Computed values

When ordered Sn$_{0.5}$Ge$_{1.5}$O$_3$ (R3) (at 1.5 GPa) is calculated with r2SCAN+rVV10, the average volume per atom is 13.6 A^3/atom.
When LiAg$_2$SbS$_4$ (I-4) is calculated with PBEsol (remark: without LO-TO splitting), the ω$_{max}$(Γ) is 367 1/cm.
We ran optB88-vdW on CoNi$_5$ (P4/mmm) and found that its density of states within about 0.2 eV of the Fermi energy is 1.428 states/eV per atom, its spin polarization near the Fermi level is -76.23 % and its largest atomic spin magnetic moment is 1.675 μB.
We ran PBEsol on GaAl$_2$N$_3$ (P6$_3$mc) (-1% biaxial strain in the (0001) plane) and found that its lowest zone-center optical phonon frequency (negative if imaginary) is 85.39 1/cm, its mean phonon thermal conductivity κ$_{ph}$ at a temperature of 300 K is 160.8 W/(m K), its κ$_L$ (⊥ c, 300 K) is 194.2 W/(m K), its κ$_L$ along the c axis at 300 K is 94.06 W/(m K) and its average κ$_L$ at 300 K (isotopically pure) is 169.1 W/(m K).